Simulation summary

reaction 2 Cu(hfac)(vtms)(g) → Cu(s) + Cu(hfac)2(g) + 2 vtms(g), hfac: hexafluoroacetylacetonate, vtms: vinyltrimethylsilane, SiC5H12 | ωB97M-V with measured sublimation enthalpies (remark: this method missed its lab check) | reaction enthalpy at 298 K: 0.63 eV
reaction Ir(CH2CHCH2)(CO)3(g) + 7/2 H2(g) → Ir(s) + 3 CO(g) + 3 CH4(g) | CCSD(T) with measured sublimation enthalpies | reaction enthalpy at 298 K: -1.79 eV
reaction NiCp(NO)(g) + 22/5 O2(g) → Ni(s) + 4 CO2(g) + CO(g) + 17/10 H2(g) + 1/2 N2(g) + 4/5 H2O(g) | ωB97M(2) with measured sublimation enthalpies (remark: the same calculation in ωB97M-V missed its lab check) | reaction enthalpy at 298 K: -20.20 eV
reaction MoH2Cp2(g) + 4 SiHCl3(g) → MoSi2(s) + 2 SiCl4(g) + 5 C2H2(g) + H2(g) + 4 HCl(g) | CCSD(T) with measured sublimation enthalpies and rev-vdW-DF2's formation energy of the solid | reaction enthalpy at 298 K: 10.36 eV
reaction 5 Ti(CH3)2Cp2(g) + 13 Si2H6(g) → Ti5Si3(s) + 10 cyclo[CH(SiH3)CHCHCHCH](g) + 5 C2H4(g) + 3 H2(g) + 13 SiH4(g) | ωB97M-V with measured sublimation enthalpies and rev-vdW-DF2's formation energy of the solid (remark: this method missed its lab check) | reaction enthalpy at 298 K: 2.09 eV
reaction RhF6(g) + 3 chd(g) → Rh(s) + 3 C6H6(g) + 6 HF(g), chd: 1,3-cyclohexadiene | CCSD(T) with measured sublimation enthalpies | reaction enthalpy at 298 K: -11.39 eV
reaction Ru(dmpd)2(g) + CH3OH(g) → Ru(s) + 2 Hdmpd(g) + HCHO(g), Hdmpd: 2,4-dimethyl-1,3-pentadiene, dmpd: 2,4-dimethylpentadienyl | CCSD(T) with measured sublimation enthalpies | reaction enthalpy at 298 K: 0.02 eV